Computed values

Co<sub>2</sub>CeCs<sub>2</sub>O<sub>6</sub> [R-3m] by r2SCAN+U -> volume 19 Å3/atom
AuNi<sub>3</sub>N [Pm-3m] by r2SCAN -> volume 11 Å3/atom
orthorhombic Ag$_3$MnF$_8$ [C222] by r2SCAN+U -> volume 17 Å3/atom
Nb4VW3 [Pmmn] by r2SCAN -> volume 17 Å3/atom
orthorhombic HfCrGe [Pnma] by r2SCAN -> volume 17 Å3/atom
tetragonal SrAmVO$_4$ [I4mm] by r2SCAN+U -> volume 13 Å3/atom
hexagonal Zr$_3$AuAl$_3$Si$_2$ [P$\bar{6}$2m] by r2SCAN -> volume 17 Å3/atom
orthorhombic TiAuB [Cmcm] by r2SCAN -> volume 13 Å3/atom